First-principles data

compound, symmetry, case, method, ΔE vs. the undeformed cell [meV/atom], longitudinal stress in uniaxial tension (+) or compression (−) [GPa]
Ga6InSb7, R3m, uniaxial [11-20] strain of +1%, PET-OMAD-S (machine-learned potential), 0.565, 0.630